* AlNi6Fe5 (space group Immm): r2SCAN meta-GGA total magnetic moment per atom 1.43 μB/atom
* Co17La2 (space group R-3m): r2SCAN meta-GGA total magnetic moment per atom 1.43 μB/atom
* HoBi2O4I (space group P4/mmm): PBEsol+SOC total magnetic moment per atom 0.48 μB/atom
* Co2Fe3 (space group P-3m1): DFT-LDA total magnetic moment per atom 2.26 μB/atom
* CrLi2Br4 (space group C2/m): DFT (PBEsol) total magnetic moment per atom 0.00 μB/atom
* NiCo2Fe9 (space group P4/mmm): r2SCAN meta-GGA total magnetic moment per atom 2.42 μB/atom
* Rh6FeTa (space group P4/mmm): PBEsol+SOC total magnetic moment per atom 0.45 μB/atom
* MnPd5 (space group Amm2): r2SCAN meta-GGA total magnetic moment per atom 0.95 μB/atom
* MnCuO2 (space group P-1): AM05 total magnetic moment per atom 0.00 μB/atom
* Co4La2SiGeN2 (space group Amm2), ferromagnetic order: r2SCAN meta-GGA total magnetic moment per atom 0.48 μB/atom
* WCo7 (space group Fm-3m), +2% biaxial strain in the (001) plane, other dimensions held: HSE06 hybrid DFT total magnetic moment per atom 1.60 μB/atom
* L12 PtFe3 (space group Pm-3m), biaxial ε∥ = +1%, (111) plane: LAK total magnetic moment per atom 2.35 μB/atom; vs experimental value: unstrained PtFe3 (Cu3Au (L1_2) type, ordered, Pm-3m): saturation moment per atom 2.2 μB (extrapolated to 0 K, magnetization)
* Cu3Ag2Co2 (space group I4mm): r2SCAN meta-GGA total magnetic moment per atom 0.52 μB/atom
* PtPdFe2Te8 (space group C2/m): r2SCAN meta-GGA total magnetic moment per atom 0.19 μB/atom
* Al2Co5Ti3 (space group P4/mmm), biaxial ε∥ = +2.4%, (001) plane: DFT (PBEsol) (remark: doubtful) total magnetic moment per atom 0.05 μB/atom
* BaIrSiO6 (space group P312): HSE06 hybrid DFT total magnetic moment per atom 0.33 μB/atom
* GaIr4Mn3 (space group Pmmm), biaxial ε∥ = -1.6%, (001) plane: DFT (PBEsol) (remark: doubtful) total magnetic moment per atom 0.42 μB/atom
* NiLa2O4 (space group I4/mmm), +4.5% strain along [001], no Poisson relaxation: LDA+U (remark: not the ground state) total magnetic moment per atom 0.29 μB/atom
* Ni5Cu5Co2 (space group C2/m), under biaxial strain of +1.5% in the (001) plane, other dimensions fixed: HSE06 hybrid DFT total magnetic moment per atom 0.67 μB/atom
* Co8AgNiPt2 (space group P2/m): HSE06 hybrid DFT total magnetic moment per atom 1.51 μB/atom
* Heusler Ru2MnSb: r²SCAN+SOC total magnetic moment per atom 1.02 μB/atom
* NiPd5Co4 (space group P2/m): DFT (PBEsol) total magnetic moment per atom 0.99 μB/atom
* In5Ru4Fe (space group P4/mmm), pressurized to 10 GPa: PBEsol+SOC total magnetic moment per atom 0.20 μB/atom
* CrTa4NbGe6 (space group P2/m): r2SCAN meta-GGA total magnetic moment per atom 0.24 μB/atom
* MgFeC2O6 (space group R-3): DFT (PBEsol) total magnetic moment per atom 0.40 μB/atom
* MnCaF6 (space group R-3): HSE06 hybrid DFT (remark: doubtful: it relaxed to a cell whose proportions differ from the given one's by over 8%) total magnetic moment per atom 0.38 μB/atom
* Ni2Au3Sr (space group P6/mmm): vdW-DF-cx total magnetic moment per atom 0.00 μB/atom
* ErTi3N4 (space group P63/mmc): r2SCAN meta-GGA total magnetic moment per atom 0.36 μB/atom
* FeBi2TiO6 (space group R-3): DFT-LDA total magnetic moment per atom 0.40 μB/atom
* NiVSi (space group P-62m): PBEsol+SOC (remark: not the ground state) total magnetic moment per atom 0.30 μB/atom
* Sc4IrCoPt2 (space group R-3m): DFT (PBEsol) total magnetic moment per atom 0.09 μB/atom
* Ni7FeB4 (space group Cmm2), [001], [010] shear strain component = +4.5%: PBEsol+SOC total magnetic moment per atom 0.15 μB/atom